| compound | symmetry | system | theory | energy relative to the P-4m2 order with 33% unlike pairs [meV/atom] |
|---|---|---|---|---|
| ordered InSb0.5As0.5 | P-4m2 | P-4m2 configuration, 67% heteroatomic pairs | PET-OMat-S (machine-learned potential) | 1.558 |
| ordered GaP0.5Sb0.5 | P-4m2 | P-4m2 configuration, 17% heteroatomic pairs | r²SCAN | -4.497 |